DFT results

## Tb5OsIr intermetallic (Cc)
r2SCAN meta-GGA results
crystallographic density Dx: 10.71 g/cc
ΔE vs. competing phases: -5 meV atom⁻¹
density of states at the Fermi energy: 0.76 per eV per atom

## cesium arsenide Cs3As11 (C2)
r²SCAN+rVV10 results
crystallographic density Dx: 3.92 g/cc
ΔE vs. competing phases: 30 meV atom⁻¹
atomization energy per atom: 2.91 eV/atom